Computed values

amorphous In-Ga-Zn oxide (In:Ga:Zn = 10:1:1), O atom (bonded to 3 In and 1 Zn; 3.56 Å from the defect) (the lower in coupling of 2 such) at an O vacancy (charge +2; the missing O was bonded to 3 In; nearest metals In at 2.4 Å, In at 2.6 Å, In at 2.9 Å, In at 2.9 Å and Zn at 3.2 Å) by HSE06 on r2SCAN geometries (remark: such values missed their lab check; a learned potential made the glass) => quadrupole coupling C_Q of ¹⁷O -1.71 MHz